Computed values

DFT (LDA) run on Pb4S2SeTe (R3m) (remark: doubtful: the gap is so narrow that the bands may be inverted) finished: effective mass of electrons = 0.11 mₑ
DFT-PBEsol run on ordered Mg₀.₇₅Zn₀.₂₅Se (P4̄3m, no. 215) finished: static relative permittivity = 8.0
DFT-HSE06 run on B7NP6 (I-4m2), -2.4% uniaxial strain along [001] finished: theoretical E_gap = 1.19 eV
DFT-PBEsol run on BaPt₃B₂ (P6/mmm, no. 191), on the lattice of BaRh3B2 finished: product of resistivity and electron mean free path along the c direction = 9.673 10⁻¹⁶ Ω m²
DFT-r2SCAN run on Sc₄CNO₂ (I4/mmm, no. 139) finished: phonon-limited basal-plane resistivity at 300 K = 15.27 μΩ·cm, ρph(300 K) along c = 14.23 μΩ·cm, electron-phonon coupling parameter = 0.265, conduction-electron mean free path at 300 K = 13.02 nm
DFT-HSE06 run on AgCu₂Al₂ (P3m1, no. 156) finished: theoretical E_gap = 0.00 eV
PET-OMat-S (machine-learned potential) run on VCr₃Ru₄ (Im3̄m, no. 229) finished: bulk modulus K = 178 GPa
DFT-HSE06 run on ordered In₀.₅Al₀.₅P₀.₂₅As₀.₇₅ (R3m, no. 160) finished: frequency of the lowest Γ-point optical mode (negative values denote imaginary frequencies) = 46.39 cm-1
r2SCAN+D4 run on ordered In₀.₄Al₀.₆P₀.₄Sb₀.₆ (R3m, no. 160) finished: mean atomic volume = 27.6 Å³/atom
DFT-HSE06 run on AlBAsSb (Pmm2), -0.5% biaxial strain in the (001) plane finished: density of states within about 0.2 eV of the Fermi energy = 0.009 states/eV per atom
mBEEF run on LiIrBi₂O₆ (R3, no. 146) finished: density of states within about 0.2 eV of the Fermi energy = 0.403 states/eV per atom
WC run on TaWGeSi₃ (P4mm, no. 99) finished: theoretical E_gap = 0.00 eV